Computed values

Calculations on Lu on Hf's site in HfO2 in Pca21 (charge 0, spin 1/2, about C1 symmetry, nucleus: Hf with 7 O at 2.03 to 2.21 Å, 2.18 Å from the atom with the most spin) with HSE06 hybrid DFT (remark: a lower, rearranged state exists; the defect's images may have set the spin's place; the electron may be partly the host's own; the isotropic part lacks core polarization) yield a hafnium-177 hyperfine interaction tensor eigenvalue closest to zero of -21.8 MHz, an intermediate-magnitude principal value of the ¹⁷⁷Hf hyperfine tensor of -23.4 MHz and a ¹⁷⁷Hf principal hyperfine coupling constant (largest in magnitude) of -24.8 MHz.